ωB97M-V/SMD//B3LYP-D4 run on aqueous cleavage of the Hf-O bond of Hf(OH)3-OZr(OH)3 (a cluster model of doped or mixed HfO2) by water, 3 extra explicit H2O, pure water, hydrolysis reaction (remark: this method missed its lab check; the metal has fewer neighbors than in many solids, so may react far more easily than its film; the metal may hold too few waters; ωB97M-V's barriers on metals are below measured ones; forms with a further bridge, which can be much lower, were left out) finished: Gibbs energy barrier at 25 °C (largest rise from the reactants or any minimum reached first) = 59.7 kJ/mol, log10 of the Eyring rate per bond in s⁻¹ (25 °C, in pure water) = 2.3